Simulation summary

| formula | symmetry | case | functional | result |
|---|---|---|---|---|
| ScTiB4 | P6/mmm | spin-orbit: if heavy | DFT-r2SCAN | electron-phonon resistivity at room temperature along the direction of highest conductivity 6.75 μΩ cm; resistivity anisotropy ρ<sub>max</sub>/ρ<sub>min</sub> 1.18; r2SCAN Ziman electron-phonon resistivity at 77 K, SOC-corrected where applicable 0.16 μΩ cm; temperature coefficient of the phonon-limited resistivity at room temperature (r2SCAN, with any spin-orbit correction) 0.561 % per K; Drude relaxation time at room temperature (r2SCAN, with any spin-orbit correction) 24.2 fs; unscreened plasma frequency (r2SCAN, spin-orbit corrected where applicable) 5.33 eV |
| Ti2Ag5C | P-3m1 | spin-orbit: if heavy | DFT-r2SCAN | electron-phonon resistivity at room temperature along the direction of highest conductivity 12.49 μΩ cm; resistivity anisotropy ρ<sub>max</sub>/ρ<sub>min</sub> 3.90; r2SCAN Ziman electron-phonon resistivity at 77 K, SOC-corrected where applicable 2.39 μΩ cm; temperature coefficient of the phonon-limited resistivity at room temperature (r2SCAN, with any spin-orbit correction) 0.395 % per K; Drude relaxation time at room temperature (r2SCAN, with any spin-orbit correction) 16.8 fs; unscreened plasma frequency (r2SCAN, spin-orbit corrected where applicable) 4.19 eV |
| hexagonal Be1 Si1 Ti1 | #194 | spin-orbit: if heavy | DFT-r2SCAN | electron-phonon resistivity at room temperature along the direction of highest conductivity 10.64 μΩ cm; resistivity anisotropy ρ<sub>max</sub>/ρ<sub>min</sub> 1.42; r2SCAN Ziman electron-phonon resistivity at 77 K, SOC-corrected where applicable 0.98 μΩ cm; temperature coefficient of the phonon-limited resistivity at room temperature (r2SCAN, with any spin-orbit correction) 0.436 % per K; Drude relaxation time at room temperature (r2SCAN, with any spin-orbit correction) 32.5 fs; unscreened plasma frequency (r2SCAN, spin-orbit corrected where applicable) 3.37 eV |
| tetragonal Hf1 Si1 Te1 | #129 | - | DFT-PBEsol | electron-phonon resistivity at room temperature along the direction of highest conductivity 12.25 μΩ cm; resistivity anisotropy ρ<sub>max</sub>/ρ<sub>min</sub> 7.20; phonon-limited electrical resistivity at 77 K from the Ziman formula 2.27 μΩ cm; temperature coefficient of resistivity (TCR) due to electron-phonon scattering at room temperature 0.387 % per K; electron mean free time in the Drude model at room temperature 25.3 fs; unscreened plasma energy ħω_p calculated with the PBEsol functional 3.36 eV |
| Fe5Co4Al | Amm2 | - | DFT-PBEsol | electron-phonon resistivity at room temperature along the direction of highest conductivity 5.06 μΩ cm; mean current spin polarization ⟨P⟩ (e-ph scattering only) 87 %; absolute value of the average spin polarisation of the phonon-limited current 87 %; max. current spin polarization P<sub>max</sub> over all directions (e–ph scattering only) 97 % |
| CsZn2As2 | I4/mmm | spin-orbit: if heavy | DFT-r2SCAN | electron-phonon resistivity at room temperature along the direction of highest conductivity 21.83 μΩ cm; resistivity anisotropy ρ<sub>max</sub>/ρ<sub>min</sub> 17.02; r2SCAN Ziman electron-phonon resistivity at 77 K, SOC-corrected where applicable 6.29 μΩ cm; temperature coefficient of the phonon-limited resistivity at room temperature (r2SCAN, with any spin-orbit correction) 0.348 % per K; Drude relaxation time at room temperature (r2SCAN, with any spin-orbit correction) 12.2 fs; unscreened plasma frequency (r2SCAN, spin-orbit corrected where applicable) 3.54 eV |
| Hf2CuGa5 | P4/mmm | - | DFT-r2SCAN | electron-phonon resistivity at room temperature along the direction of highest conductivity 10.57 μΩ cm; resistivity anisotropy ρ<sub>max</sub>/ρ<sub>min</sub> 1.04; r2SCAN electron-phonon resistivity at 77 K in the Ziman approximation 1.86 μΩ cm; r2SCAN phonon-limited TCR at room temperature 0.355 % per K; r2SCAN Drude scattering time τ at room temperature 12.9 fs; ħω_p (r²SCAN) 5.92 eV |
| TiV2AlC2 | P63/mmc | - | DFT-r2SCAN | electron-phonon resistivity at room temperature along the direction of highest conductivity 12.69 μΩ cm; resistivity anisotropy ρ<sub>max</sub>/ρ<sub>min</sub> 4.37; r2SCAN electron-phonon resistivity at 77 K in the Ziman approximation 0.85 μΩ cm; r2SCAN phonon-limited TCR at room temperature 0.509 % per K; r2SCAN Drude scattering time τ at room temperature 23.8 fs; ħω_p (r²SCAN) 3.47 eV |
| monoclinic S3 Sc5 Si2 | #12 | - | DFT-PBEsol | electron-phonon resistivity at room temperature along the direction of highest conductivity 18.64 μΩ cm; resistivity anisotropy ρ<sub>max</sub>/ρ<sub>min</sub> 1.21; phonon-limited electrical resistivity at 77 K from the Ziman formula 1.74 μΩ cm; temperature coefficient of resistivity (TCR) due to electron-phonon scattering at room temperature 0.409 % per K; electron mean free time in the Drude model at room temperature 21.5 fs; unscreened plasma energy ħω_p calculated with the PBEsol functional 3.37 eV |
| Ni3InGa2 | P-6m2 | - | DFT-r2SCAN | electron-phonon resistivity at room temperature along the direction of highest conductivity 3.04 μΩ cm |
| tetragonal Ge1 Zr2 | #140 | - | DFT-PBEsol | electron-phonon resistivity at room temperature along the direction of highest conductivity 11.79 μΩ cm; resistivity anisotropy ρ<sub>max</sub>/ρ<sub>min</sub> 2.64; phonon-limited electrical resistivity at 77 K from the Ziman formula 2.74 μΩ cm; temperature coefficient of resistivity (TCR) due to electron-phonon scattering at room temperature 0.368 % per K; electron mean free time in the Drude model at room temperature 18.0 fs; unscreened plasma energy ħω_p calculated with the PBEsol functional 3.68 eV |
| tetragonal Ga1 Nb1 Zn2 | #123 | - | DFT-PBEsol | electron-phonon resistivity at room temperature along the direction of highest conductivity 6.65 μΩ cm; resistivity anisotropy ρ<sub>max</sub>/ρ<sub>min</sub> 1.11; phonon-limited electrical resistivity at 77 K from the Ziman formula 0.87 μΩ cm; temperature coefficient of resistivity (TCR) due to electron-phonon scattering at room temperature 0.373 % per K; electron mean free time in the Drude model at room temperature 28.4 fs; unscreened plasma energy ħω_p calculated with the PBEsol functional 5.01 eV |
| Ni3In2Ga | P-6m2 | - | DFT-r2SCAN | electron-phonon resistivity at room temperature along the direction of highest conductivity 3.55 μΩ cm; resistivity anisotropy ρ<sub>max</sub>/ρ<sub>min</sub> 7.54; r2SCAN electron-phonon resistivity at 77 K in the Ziman approximation 1.34 μΩ cm; r2SCAN phonon-limited TCR at room temperature 0.361 % per K; r2SCAN Drude scattering time τ at room temperature 20.7 fs; ħω_p (r²SCAN) 5.29 eV |
| rhombohedral Co4 Fe1 Ni3 | #166 | - | DFT-PBEsol | electron-phonon resistivity at room temperature along the direction of highest conductivity 2.30 μΩ cm; mean current spin polarization ⟨P⟩ (e-ph scattering only) 92 %; absolute value of the average spin polarisation of the phonon-limited current 92 %; max. current spin polarization P<sub>max</sub> over all directions (e–ph scattering only) 93 % |
| trigonal As1 C12 Ca2 Li1 | #164 | - | DFT-r2SCAN | electron-phonon resistivity at room temperature along the direction of highest conductivity 4.49 μΩ cm; resistivity anisotropy ρ<sub>max</sub>/ρ<sub>min</sub> 22.34; r2SCAN electron-phonon resistivity at 77 K in the Ziman approximation 0.50 μΩ cm; r2SCAN phonon-limited TCR at room temperature 0.657 % per K; r2SCAN Drude scattering time τ at room temperature 35.8 fs; ħω_p (r²SCAN) 4.55 eV |
| Ti3SiC2 | P63/mmc | - | DFT-r2SCAN | electron-phonon resistivity at room temperature along the direction of highest conductivity 17.21 μΩ cm; resistivity anisotropy ρ<sub>max</sub>/ρ<sub>min</sub> 1.34; r2SCAN electron-phonon resistivity at 77 K in the Ziman approximation 1.69 μΩ cm; r2SCAN phonon-limited TCR at room temperature 0.440 % per K; r2SCAN Drude scattering time τ at room temperature 14.2 fs; ħω_p (r²SCAN) 4.28 eV |
| CaZn2Al2Ge2 | P-3m1 | - | DFT-r2SCAN | electron-phonon resistivity at room temperature along the direction of highest conductivity 10.74 μΩ cm; resistivity anisotropy ρ<sub>max</sub>/ρ<sub>min</sub> 19.04; r2SCAN electron-phonon resistivity at 77 K in the Ziman approximation 2.39 μΩ cm; r2SCAN phonon-limited TCR at room temperature 0.369 % per K; r2SCAN Drude scattering time τ at room temperature 31.1 fs; ħω_p (r²SCAN) 3.16 eV |
| tetragonal N4 Sc1 Y1 Zr2 | #123 | spin-orbit: if heavy | DFT-r2SCAN | electron-phonon resistivity at room temperature along the direction of highest conductivity 15.53 μΩ cm; resistivity anisotropy ρ<sub>max</sub>/ρ<sub>min</sub> 1.09; r2SCAN Ziman electron-phonon resistivity at 77 K, SOC-corrected where applicable 1.10 μΩ cm; temperature coefficient of the phonon-limited resistivity at room temperature (r2SCAN, with any spin-orbit correction) 0.453 % per K; Drude relaxation time at room temperature (r2SCAN, with any spin-orbit correction) 8.6 fs; unscreened plasma frequency (r2SCAN, spin-orbit corrected where applicable) 5.96 eV |
| L10 NiPt | - | - | DFT-PBEsol | electron-phonon resistivity at room temperature along the direction of highest conductivity 4.18 μΩ cm; mean current spin polarization ⟨P⟩ (e-ph scattering only) 56 %; absolute value of the average spin polarisation of the phonon-limited current 56 %; max. current spin polarization P<sub>max</sub> over all directions (e–ph scattering only) 58 % |
| FePd3 | R-3m | - | DFT-PBEsol | electron-phonon resistivity at room temperature along the direction of highest conductivity 3.56 μΩ cm; mean current spin polarization ⟨P⟩ (e-ph scattering only) 94 %; absolute value of the average spin polarisation of the phonon-limited current 94 %; max. current spin polarization P<sub>max</sub> over all directions (e–ph scattering only) 95 % |
| SrC3Br | P21/m | spin-orbit: if heavy | DFT-r2SCAN | electron-phonon resistivity at room temperature along the direction of highest conductivity 9.41 μΩ cm; resistivity anisotropy ρ<sub>max</sub>/ρ<sub>min</sub> 260.32; r2SCAN Ziman electron-phonon resistivity at 77 K, SOC-corrected where applicable 1.85 μΩ cm; temperature coefficient of the phonon-limited resistivity at room temperature (r2SCAN, with any spin-orbit correction) 0.494 % per K; Drude relaxation time at room temperature (r2SCAN, with any spin-orbit correction) 25.8 fs; unscreened plasma frequency (r2SCAN, spin-orbit corrected where applicable) 3.66 eV |
| ScZrN2 | R-3m | spin-orbit: if heavy | DFT-r2SCAN | electron-phonon resistivity at room temperature along the direction of highest conductivity 12.97 μΩ cm; resistivity anisotropy ρ<sub>max</sub>/ρ<sub>min</sub> 1.08; r2SCAN Ziman electron-phonon resistivity at 77 K, SOC-corrected where applicable 0.72 μΩ cm; temperature coefficient of the phonon-limited resistivity at room temperature (r2SCAN, with any spin-orbit correction) 0.476 % per K; Drude relaxation time at room temperature (r2SCAN, with any spin-orbit correction) 8.6 fs; unscreened plasma frequency (r2SCAN, spin-orbit corrected where applicable) 6.55 eV |
| tetragonal Co4 Fe3 Ga1 Ni8 | #139 | - | DFT-PBEsol | electron-phonon resistivity at room temperature along the direction of highest conductivity 3.57 μΩ cm; mean current spin polarization ⟨P⟩ (e-ph scattering only) 95 %; absolute value of the average spin polarisation of the phonon-limited current 95 %; max. current spin polarization P<sub>max</sub> over all directions (e–ph scattering only) 96 % |
| tetragonal Ca1 Ga1 N1 | #129 | - | DFT-r2SCAN | electron-phonon resistivity at room temperature along the direction of highest conductivity 9.93 μΩ cm; resistivity anisotropy ρ<sub>max</sub>/ρ<sub>min</sub> 8.90; r2SCAN electron-phonon resistivity at 77 K in the Ziman approximation 2.31 μΩ cm; r2SCAN phonon-limited TCR at room temperature 0.377 % per K; r2SCAN Drude scattering time τ at room temperature 19.5 fs; ħω_p (r²SCAN) 4.22 eV |